Computed values

SnPbSSe in P2/m, neutral selenium vacancy, 32-site supercell, all Δμ = 0 relative to the elemental phases / HSE06 (remark: doubtful: it includes the strain energy of another functional's geometry) / ΔEf 1.69 eV
NaO in P63/mmc, neutral copper at an interstitial site, supercell of 32 atoms, under oxygen-rich conditions / r2SCAN / ΔEf 1.77 eV
Ti3ZrC2S2 in P3m1, neutral carbon antisite on the sulfur site (next to 6 Ti), 32-site supercell, all Δμ = 0 relative to the elemental phases / r2SCAN (remark: doubtful) / ΔEf 3.44 eV
TiInAg3Se4 in P-43m, neutral silver vacancy, 36-site supercell, all Δμ = 0 relative to the elemental phases / LDA (remark: doubtful: it includes the strain energy of another functional's geometry) / ΔEf 0.91 eV
TaNi4Cu in F-43m, neutral Cu vacancy, 24-atom cell, from the pure elements / OFR2 (remark: doubtful: it includes the strain energy of another functional's geometry) / ΔEf 1.80 eV
Zr3Ti3CoSe2 in P31m, neutral Se vacancy, 27-atom cell, from the pure elements / r2SCAN / ΔEf 4.80 eV
RbCl2 in I4/mmm, neutral rubidium self-interstitial, supercell of 30 atoms, under rubidium-rich conditions / MACE-MPA-0 (machine-learned potential) / ΔEf -2.90 eV
Ti3CrC2N2 in P4mm, neutral nitrogen vacancy (next to 4 Cr and 2 Ti), 32-site supercell, all Δμ = 0 relative to the elemental phases / r2SCAN / ΔEf 2.00 eV